- ZnPbS2 (space group P4mm), at 2 GPa: rev-vdW-DF2 relative change in volume ΔV/V0 -4.553 %
- ordered Hf0.2Zr0.8O2 (space group R-3m), P = 10 GPa: DFT-r2SCAN relative change in volume ΔV/V0 -3.510 %
- CuGe2Zn3O6 (space group P4mm), at 6 GPa: rev-vdW-DF2 relative change in volume ΔV/V0 -7.857 %
- ordered Cd0.5Hg0.5Se (space group P-4m2), P = 3 GPa: DFT (LDA) relative change in volume ΔV/V0 -4.509 %
- Ca2BiTaO6 (space group I4/m), P = 5 GPa: DFT-PBE relative change in volume ΔV/V0 -3.584 %
- Sn2CGe (space group P-4m2), at 6 GPa: DFT-r2SCAN relative change in volume ΔV/V0 -6.234 %
- Y2InGaO6 (space group R3), at 4 GPa: DFT-r2SCAN relative change in volume ΔV/V0 -2.311 %
- ZrW3TiC5 (space group R3m), at 6 GPa: DFT-PBEsol relative change in volume ΔV/V0 -1.741 %
- CdSn2CuO4 (space group P4mm), P = 3 GPa: rev-vdW-DF2 relative change in volume ΔV/V0 -7.546 %
- Zn2HfSnO6 (space group R3), P = 4 GPa: DFT-PBEsol relative change in volume ΔV/V0 -2.060 %
- HfSnS4 (space group P-4m2), P = 1.5 GPa: DFT-PBEsol relative change in volume ΔV/V0 -1.823 %
- LaYGa2O6 (space group P4/mmm), P = 6 GPa: DFT-PBEsol relative change in volume ΔV/V0 -2.809 %
- dibismuth tetroxide (space group P42/mnm), P = 8 GPa: DFT-r2SCAN relative change in volume ΔV/V0 -5.097 %
- ZrTa6C7 (space group R-3m), P = 8 GPa: DFT-PBEsol relative change in volume ΔV/V0 -2.302 %
- ReIrCu2N6 (space group R-3), at 8 GPa: DFT-PBEsol relative change in volume ΔV/V0 -2.929 %
- Cd6S3Se2Te (space group P4/mmm), at 4 GPa: DFT-PBE relative change in volume ΔV/V0 -5.489 %
- WCu5 (space group P6322), at 3 GPa: DFT-r2SCAN relative change in volume ΔV/V0 -1.526 %
- GaAlCO (space group P3m1), P = 15 GPa: DFT-PBEsol relative change in volume ΔV/V0 -8.409 %
- BaScIr6Si4 (space group P6/mmm), at 12 GPa: DFT-PBEsol relative change in volume ΔV/V0 -5.113 %
- AuAg3In2 (space group P-6m2), P = 8 GPa: DFT-PBEsol relative change in volume ΔV/V0 -6.308 %
- alpha-LiH2N, P = 4 GPa: DFT-PBEsol relative change in volume ΔV/V0 -10.43 %
- cadmium indium selenide (space group I-42m), P = 1.5 GPa: DFT-PBE relative change in volume ΔV/V0 -4.981 %
- Cs2CuAsBr6 (space group P4/mmm), at 1.5 GPa: DFT-PBEsol relative change in volume ΔV/V0 -4.417 %
- Ga2Se3 (space group P6122), at 6 GPa: DFT-PBEsol relative change in volume ΔV/V0 -12.24 %